K2Cr2TiTe6 (C2/m)
functional: r²SCAN+rVV10
shortest Cr–Te distance: 2.75 Å
shortest Ti–Te distance: 2.78 Å
shortest K–Te distance: 3.46 Å

LaMgIrO6 (P312)
functional: r2SCAN
shortest Ir–O distance: 1.89 Å
shortest Mg–O distance: 2.06 Å
shortest La–O distance: 2.43 Å

Sc8Ge3PS4 (R-3m)
functional: r2SCAN
shortest Sc–P distance: 2.65 Å
shortest Sc–Ge distance: 2.66 Å
shortest Sc–S distance: 2.68 Å

AcAuZn (P63/mmc)
functional: r2SCAN
shortest Au–Zn distance: 2.69 Å
shortest Ac–Au distance: 3.37 Å

AgZrTiS4 (Imm2)
functional: r2SCAN
shortest Ti–S distance: 2.44 Å
shortest Ag–S distance: 2.46 Å
shortest Zr–S distance: 2.52 Å

CaLaCuTe3 (Cmcm)
functional: r²SCAN+rVV10
shortest Cu–Te distance: 2.63 Å
shortest La–Te distance: 3.17 Å
shortest Ca–Te distance: 3.22 Å

K3Cu2CrCl9 (P-3m1)
functional: r²SCAN+U
shortest Cu–Cl distance: 2.36 Å
shortest Cr–Cl distance: 2.37 Å
shortest K–Cl distance: 3.40 Å

Sc5ZrPd6 (Immm)
functional: r2SCAN
shortest Zr–Pd distance: 2.83 Å
shortest Sc–Pd distance: 2.85 Å

Mn2Cu (P-1)
functional: r2SCAN
shortest Cu–Cu bond length: 2.52 Å
shortest Mn–Mn bond length: 2.52 Å

Ba2CaSn2Sb4 (C2/m)
functional: r²SCAN+rVV10
shortest Sn–Sb distance: 2.93 Å
shortest Ca–Sb distance: 3.24 Å
shortest Ba–Sb distance: 3.52 Å

Ba2SeO5 (I4mm)
functional: r2SCAN
shortest Se–O distance: 1.67 Å
shortest Ba–O distance: 2.74 Å

CsMgFe2Cl8 (P-1)
functional: r²SCAN+U+rVV10
shortest Fe–Cl distance: 2.17 Å
shortest Mg–Cl distance: 2.42 Å
shortest Cs–Cl distance: 3.40 Å

Rb3K2TlBr6 (C2/m)
functional: r²SCAN+rVV10
shortest K–Br distance: 3.28 Å
shortest Tl–Br distance: 3.32 Å
shortest Rb–Br distance: 3.38 Å

C8H10N4NiO6 (P21/c)
functional: r²SCAN+rVV10
shortest O–H distance: 0.99 Å
shortest N–H distance: 1.02 Å
shortest C–H distance: 1.08 Å
shortest C–O distance: 1.25 Å
shortest N–N bond length: 1.33 Å
shortest C–N distance: 1.34 Å

C13H15N5O2S (P-1)
functional: r²SCAN+rVV10
shortest H–N distance: 1.02 Å
shortest C–H distance: 1.08 Å
shortest C–O distance: 1.22 Å
shortest C–N distance: 1.32 Å
shortest C–C bond length: 1.39 Å
shortest C–S distance: 1.67 Å

Rb2TiI4Br2 (C2/m)
functional: r²SCAN+rVV10
shortest Ti–Br distance: 2.47 Å
shortest Ti–I distance: 2.78 Å
shortest Rb–Br distance: 3.55 Å